Simulation summary

With DFT (r2SCAN), we obtain for SnGaOs4W2 [P4/mmm] (remark: doubtful: it includes the strain energy of another functional's geometry) an energy of mixing from WOs2Ga and WOs2Sn in the P4/mmm structure of 22.46 meV/atom.